{"compound": "(01-15) Zn2Mg4As2Te3 surface", "space_group": "R-3m, #166", "method": "r2SCAN+rVV10", "surface energy [J/m2]": 0.65}
{"compound": "(11-23) Al3CuLu2 surface", "space_group": "R-3m, #166", "method": "r²SCAN", "surface energy [J/m2]": 1.48}
{"compound": "(100) orthorhombic magnesium silicon nitride surface", "space_group": "Pna2_1, #33", "method": "r2SCAN+rVV10", "surface energy [J/m2]": 2.28}
{"compound": "WAlGe", "space_group": "P3212", "system": "(2-1-11) surface", "method": "r²SCAN", "surface energy [J/m2]": 1.86}
{"compound": "Ni4(NO2)(NO3)7", "space_group": "P1", "system": "(001) surface", "method": "r2SCAN+U+rVV10", "surface energy [J/m2]": 0.50}
{"compound": "(131) Cu2SrSi surface", "space_group": "Cmcm, #63", "method": "r²SCAN", "surface energy [J/m2]": 0.89}
{"compound": "(10-1) V12PtMg5O36 surface", "space_group": "P-1, #2", "method": "r²SCAN", "surface energy [J/m2]": 0.62}
{"compound": "(10-10) Mn13Ge2I24 surface", "space_group": "P-3, #147", "method": "r2SCAN+U+rVV10", "surface energy [J/m2]": 0.26}
{"compound": "(0001) Ga2GeS2 surface", "space_group": "P-3m1, #164", "method": "r2SCAN+D4", "surface energy [J/m2]": 0.12}
{"compound": "(210) ZnCu4Th surface", "space_group": "F-43m, #216", "method": "r²SCAN", "surface energy [J/m2]": 1.69}
{"compound": "(118) Cd3TeI4 surface", "space_group": "I-4m2, #119", "method": "r2SCAN+rVV10", "surface energy [J/m2]": 0.31}
{"compound": "(104) Ga2Pd2Ca surface", "space_group": "I4/mmm, #139", "method": "GGA-PBEsol", "surface energy [J/m2]": 1.12}
{"compound": "LiTa3Os4", "space_group": "P4/mmm", "system": "(100) surface", "method": "r²SCAN", "surface energy [J/m2]": 3.09}
{"compound": "(011) AlLiSiTe2Se2 surface", "space_group": "C2, #5", "method": "r2SCAN+rVV10", "remark": "perhaps lowered by a distortion", "surface energy [J/m2]": 0.55}
{"compound": "(100) W4VMnSe12 surface", "space_group": "Amm2, #38", "method": "r2SCAN+rVV10", "surface energy [J/m2]": 0.22}
{"compound": "(10-12) RhScTe surface", "space_group": "P6_3mc, #186", "method": "r²SCAN", "surface energy [J/m2]": 0.92}
{"compound": "LiSn4S8", "space_group": "F-43m", "system": "(110) surface", "method": "r²SCAN", "surface energy [J/m2]": 0.25}
{"compound": "(10-11) V3Ba5O12F surface", "space_group": "P6_3/m, #176", "method": "r²SCAN", "surface energy [J/m2]": 0.61}
{"compound": "Ni6RuZn", "space_group": "Fm-3m", "system": "(331) surface", "method": "r²SCAN", "surface energy [J/m2]": 2.35}
{"compound": "(310) Ti3Ge surface", "space_group": "I-4, #82", "method": "r²SCAN", "surface energy [J/m2]": 1.91}
{"compound": "(001) Cd3Mg2Se5 surface", "space_group": "I-4m2, #119", "method": "r2SCAN+rVV10", "surface energy [J/m2]": 0.61}
{"compound": "LaWCoNiSi2", "space_group": "P3m1", "system": "(10-13) surface, no spin", "method": "GGA-PBEsol", "surface energy [J/m2]": 1.99}
{"compound": "(101) GdLiSi2N4 surface", "space_group": "Pca2_1, #29", "method": "r²SCAN", "surface energy [J/m2]": 1.72}
{"compound": "(001) AlHf3N surface", "space_group": "Cmcm, #63", "method": "r²SCAN", "surface energy [J/m2]": 2.11}
{"compound": "(10-1) Zr3Sc2N6 surface", "space_group": "C2/m, #12", "method": "r²SCAN", "surface energy [J/m2]": 1.24}
{"compound": "(201) yttrium hydride oxide surface", "space_group": "Pnma, #62", "method": "r²SCAN", "surface energy [J/m2]": 0.82}
{"compound": "(411) Pt6La4O19 surface", "space_group": "I23, #197", "method": "r²SCAN", "surface energy [J/m2]": 1.60}
{"compound": "BaTi2O5", "space_group": "C2", "system": "(010) surface", "method": "r²SCAN", "surface energy [J/m2]": 0.94}
{"compound": "RbKLa2S4", "space_group": "Pnma", "system": "(110) surface", "method": "r2SCAN+rVV10", "surface energy [J/m2]": 0.66}
{"compound": "(001) Y3NaN3 surface", "space_group": "P4/mmm, #123", "method": "r²SCAN", "surface energy [J/m2]": 0.26}
{"compound": "(111) Al8Zn3Mo4Si surface", "space_group": "P4/mmm, #123", "method": "r²SCAN", "surface energy [J/m2]": 1.77}
{"compound": "(01-11) LaLi3Sb2 surface", "space_group": "P-3m1, #164", "method": "r²SCAN", "surface energy [J/m2]": 0.53}